Task: estimate the DFT-PBEsol result for monoclinic Fe$_2$Pd$_2$Pt$_3$ [#12] (spins 120° spiral).
Answer: total magnetic moment per atom 0.0 μB per atom

Task: estimate the LAK result for trigonal BaSe$_3$Ti [#156].
Answer: effective mass of electrons 1.07 m_0

Task: estimate the DFT-HSE06 result for monoclinic H$_2$LuO$_2$S$_2$Y [#6].
Answer: calculated band gap E$_g$ 3.8 eV

Q: What does DFT-PBEsol give for RhPdAs [P4/nmm] (remark: without LO-TO splitting)?
A: The highest Γ-point phonon frequency is 295 1/cm.